formula  case  functional  remark  result
amorphous HfO2  reaction Hf-O + H2 → Hf-H + H-O of one molecule with one Hf-O bond, at one 1.91 Å bond picked for a low product, with the attacked Hf bonded to 6 O, and the leaving O to 2 Hf at an angle of 140° to the bond, before the molecule comes  r2SCAN+rVV10  a learned potential made the glass  Bader charge of the attacked Hf 2.62 e; Bader charge of the leaving O -1.21 e
a-HfSiO₄  reaction Hf-O + NH3 → Hf-NH2 + H-O of one molecule with one Hf-O bond, activated complex for one scissile bond (1.93 Å, chosen for a low TS), attacked Hf center bound to 6 O, leaving-group O to 2 Hf at 144° to the scissile bond  r2SCAN+rVV10  a learned potential made the glass; other bonds change too; the attacked bond doesn't fully break  Bader charge of the attacked Hf 2.60 e; Bader charge of the leaving O -1.28 e; Bader charge of the molecule's N -1.43 e; Bader charge of the transferred H 0.58 e
a-Hf₂Si₂O₅N₂  reaction Hf-O + H2O → Hf-OH + H-O of one molecule with one Hf-O bond, at one 2.36 Å bond picked as typical, with the attacked Hf bonded to 6 O and 1 N, and the leaving O to 3 Hf at angles of 91° and 124° to the bond, at the transition state  r2SCAN+rVV10  a learned potential made the glass; other bonds change too  Bader charge of the attacked Hf 2.58 e; Bader charge of the leaving O -1.25 e; Bader charge of the molecule's O -1.31 e; Bader charge of the transferred H 0.61 e